1. asymmetric Σ75 CSL boundary (3 -4 0)/(2 -11 10) (52.2°) with Cl solute atoms in BCC W, lowest arrangement found, 2.66 solute atoms per nm²: RPBE (remark: not checked against measurements; the solute changed the boundary's structure) average segregation energy per solute atom, referenced to the solute's most stable site in bulk W (negative = bound) -3.50 eV